First-principles data

At the r2SCAN on r2SCAN+rVV10 geometries level, an unsupported 5-cation-layer (111) slab cleaved from ferroelectric o-ZrO₂ (Pca21) (polar axis c, with 2 H2O taken up on each face per 46 Å² cell) (remark: not checked against measurements; it may have no barrier to the lower form; sensitive to the arrangement of H; only metastable) shows a vacuum level at the polarization's positive face minus that at its negative face of -1.03 eV.
At the PBEsol on r2SCAN+rVV10 geometries level, an unsupported 6-cation-layer (100) slab cleaved from ferroelectric o-Hf₀.₅Zr₀.₅O₂ (Pca21) (polar axis c, Hf and Zr in alternate planes, with 1 × (3 O replaced by 2 N) on each face per 26 Å² cell) (remark: not checked against measurements) shows a vacuum level at the polarization's positive face minus that at its negative face of -0.12 eV.